formula & space group & system & functional & result \\
\hline
HfGeSi4N8 & I-4 & (001) biaxial strain, ε = -4.5% & PBE & energy relative to the unstrained cell 34.09 meV/atom; mean in-plane stress, positive in tension -10.91 GPa \\
InF3 (indium fluoride) & Pm-3m & -3% equibiaxial strain in (110), other strain components zero & LDA & energy relative to the unstrained cell 24.00 meV/atom; mean in-plane stress, positive in tension -7.926 GPa \\
InGaN2 (indium gallium nitride) & P3m1 & (0001) biaxial strain, ε = -0.75% & LDA & energy relative to the unstrained cell 1.506 meV/atom; mean in-plane stress, positive in tension -2.474 GPa \\
GaAlN2 (gallium aluminum nitride) & P3m1 & (0001) biaxial strain, ε = +0.8% & PET-MAD-S 1.6+D3(BJ) (machine-learned potential) & energy relative to the unstrained cell 1.888 meV/atom; mean in-plane stress, positive in tension 3.450 GPa \\
BaSrTi2O6 & Amm2 & -4.5% uniaxial strain along [001], other dimensions held & PET-OMAD-S+D3(BJ) (machine-learned potential) & energy relative to the unstrained cell 25.97 meV/atom; uniaxial stress, positive in tension -17.03 GPa \\
MgZnO2 (magnesium zinc oxide) & Cm & (001) biaxial strain, ε = -0.75% & rigid-ion Morse (force field) & energy relative to the unstrained cell 0.642 meV/atom; mean in-plane stress, positive in tension -1.167 GPa \\
Ca-In compound Ca3In & Fm-3m & (111) biaxial strain, ε = -0.75% & CHGNet 0.3.0 (machine-learned potential) & energy relative to the unstrained cell 0.612 meV/atom; mean in-plane stress, positive in tension -0.410 GPa \\
hexagonal Ge2Sb2Te5 & - & +0.5% [1-100] uniaxial strain & rev-vdW-DF2 & energy relative to the unstrained cell 0.141 meV/atom; uniaxial stress, positive in tension 0.313 GPa \\
BaSrHf2O6 & P4/mmm & +1% uniaxial strain along [110] & RPBE & energy relative to the unstrained cell 0.916 meV/atom; uniaxial stress, positive in tension 2.238 GPa \\
Pt-Pd-Zn compound Pt3PdZn4 & Pmm2 & (001) biaxial strain, ε = +1.5% & SevenNet-l3i5 (machine-learned potential) & energy relative to the unstrained cell 1.840 meV/atom; mean in-plane stress, positive in tension 1.279 GPa \\
hexagonal-diamond Ge & P63/mmc & -1.2% biaxial strain in the (0001) plane & PET-MAD-S 1.6 (machine-learned potential) & energy relative to the unstrained cell 3.121 meV/atom; mean in-plane stress, positive in tension -1.859 GPa \\
ScCu2InS4 (scandium copper indium sulfide) & I-4 & (100) biaxial strain, ε = -0.75% & PBEsol & energy relative to the unstrained cell 0.460 meV/atom; mean in-plane stress, positive in tension -0.426 GPa \\